Calculated properties

Q: What does r2SCAN+U give for a substitutionally disordered alloy of LaV0.875Ti0.125O3 in Pnma?
A: The average magnitude of the local V spin moment (atomic spheres) is 1.58 μ_B.

Task: estimate the r2SCAN+U result for a random alloy of YTi0.5V0.5O3 in Pnma.
Answer: average magnitude of the local Ti spin moment (atomic spheres) 0.27 μ_B and average magnitude of the local V spin moment (atomic spheres) 1.92 μ_B

Task: estimate the DFT (r2SCAN) result for a substitutionally disordered alloy of (Co0.75Fe0.25)2B in I4/mcm.
Answer: average magnitude of the local Co spin moment (atomic spheres) 1.43 μ_B, average magnitude of the local Fe spin moment (atomic spheres) 2.57 μ_B and average magnitude of the local B spin moment (atomic spheres) 0.09 μ_B

Task: estimate the r2SCAN+U result for a substitutionally disordered alloy of Zn0.25Ni0.75Cr2O4 in Fd-3m.
Answer: average magnitude of the local Ni spin moment (atomic spheres) 1.66 μ_B and average magnitude of the local Cr spin moment (atomic spheres) 2.43 μ_B

Task: estimate the DFT (r2SCAN) result for a substitutionally disordered alloy of Gd0.25Y0.75NbO4 in C2/c.
Answer: average magnitude of the local Gd spin moment (atomic spheres) 6.88 μ_B

Task: estimate the r2SCAN+U result for a substitutionally disordered alloy of Sr0.5Ca0.5V3O7 in Pnma.
Answer: average magnitude of the local V spin moment (atomic spheres) 0.70 μ_B

Q: What does DFT (r2SCAN) give for a random alloy of Co0.733Ru0.267Ga in Pm-3m?
A: The average magnitude of the local Co spin moment (atomic spheres) is 0.50 μ_B.

Q: What does r2SCAN+U give for a substitutionally disordered alloy of Y2Mo0.75Ti1.25O7 in I41/a?
A: The average magnitude of the local Mo spin moment (atomic spheres) is 1.10 μ_B.